Simulation summary

Q: What does r2SCAN+rVV10 give for a top Co atom (originally bonded to 5 Cl) carrying 1 CH3 (the surface has 1 Cl fewer) on CoCl2(10-14) (1.49 nm² cell) (remark: another spin state is close in energy)?
A: The atoms-in-molecules (AIM) Bader charge of Co is 1.17 e, the sum of the Bader charges of the ligands is -0.44 e, the Δz of the Co atom (positive outward) is 0.02 Å, the minimum Co-surface bond length is 2.34 Å and the number of remaining Co–surface bonds is 3.